Simulation summary

Formula & Space group & System & Theory & Result \\
\hline
Ga4Pt6La & P-6m2, #187 & Hg atom occupying a Ga lattice site (HgGa) (9-fold site), 1 in 12 & DFT (r2SCAN) & density of electronic states g(E) within roughly 0.4 eV on either side of the Fermi level 0.391 states/eV per atom \\
Al7Zn2Y3 & C2/m, #12 & Lu atom occupying an Y lattice site (LuY) (16-fold site), 1 in 9 & BEEF-vdW & density of electronic states g(E) within roughly 0.4 eV on either side of the Fermi level 0.361 states/eV per atom \\
Pt3CaB & Pm, #6 & neutral B antisite on the Pt site (BPt) (12-fold site), 30-atom cell & DFT (r2SCAN) & density of electronic states g(E) within roughly 0.4 eV on either side of the Fermi level 0.291 states/eV per atom \\
RuTa15 & Pm-3m, #221 & neutral Ta monovacancy (VTa) (site 1 of 4), 32-atom cell & SG4 & density of electronic states g(E) within roughly 0.4 eV on either side of the Fermi level 1.105 states/eV per atom \\
Nb3S4 & P63/m, #176 & Fe atom occupying a Nb lattice site (FeNb), 16.7% Fe & rSCAN & density of electronic states g(E) within roughly 0.4 eV on either side of the Fermi level 0.355 states/eV per atom; degree of spin polarisation around E_F -2.57 %; net magnetic moment of the simulation cell (spin only) 2.592 μB; largest atomic spin magnetic moment 3.046 μB \\
Pd3Mg2Sb & P-3m1, #164 & - & DFT (r2SCAN) & density of electronic states g(E) within roughly 0.4 eV on either side of the Fermi level 0.321 states/eV per atom \\
MoGa5 & C2/c & Sn substituting for Ga (10-fold site), 1 in 30 & DFT (PBEsol) & density of electronic states g(E) within roughly 0.4 eV on either side of the Fermi level 0.299 states/eV per atom \\
Hg2PoTe & P4/mmm, #123 & Sn atom occupying a Po lattice site (SnPo), 1 in 8 & DFT (PBEsol) & density of electronic states g(E) within roughly 0.4 eV on either side of the Fermi level 0.525 states/eV per atom \\
Ir5W4Ta & P4/mmm, #123 & - & MS0 & density of electronic states g(E) within roughly 0.4 eV on either side of the Fermi level 0.510 states/eV per atom \\
rock-salt tantalum carbide & - & Fe atom occupying a Ta lattice site (FeTa), 1 in 16 & hybrid DFT (HSE06) & density of electronic states g(E) within roughly 0.4 eV on either side of the Fermi level 0.284 states/eV per atom; degree of spin polarisation around E_F 0.36 %; largest atomic spin magnetic moment 3.711 μB \\
Ga4ZnPt3Y2 & P-4m2, #115 & neutral Y monovacancy (VY), 30-atom cell & r²SCAN+SOC & density of electronic states g(E) within roughly 0.4 eV on either side of the Fermi level 0.477 states/eV per atom \\
hP12-tungsten diboride & P63/mmc, #194 & Fe atom occupying a W lattice site (FeW), 1 in 16 & DFT (r2SCAN) & density of electronic states g(E) within roughly 0.4 eV on either side of the Fermi level 0.261 states/eV per atom; degree of spin polarisation around E_F -4.04 %; net magnetic moment of the simulation cell (spin only) 2.43 μB; largest atomic spin magnetic moment 2.495 μB \\
NbTaSi & Fmmm, #69 & - & rMS-RPBEl & density of electronic states g(E) within roughly 0.4 eV on either side of the Fermi level 0.635 states/eV per atom \\
MoNbTi & P3m1, #156 & Ta atom occupying a Mo lattice site (TaMo), 1 in 9 & r²SCAN+rVV10 & density of electronic states g(E) within roughly 0.4 eV on either side of the Fermi level 1.099 states/eV per atom \\
Mg3Sc12Zr & P4/mmm & Hf substituting for Sc (site 2 of 5), 1 in 24 & DFT (PBEsol) & density of electronic states g(E) within roughly 0.4 eV on either side of the Fermi level 1.588 states/eV per atom \\
δ-Al3FeSi2 & Pbcn, #60 & Zn atom occupying an Al lattice site (ZnAl) (10-fold site), 1 in 12 & hybrid DFT (HSE06) & density of electronic states g(E) within roughly 0.4 eV on either side of the Fermi level 0.211 states/eV per atom \\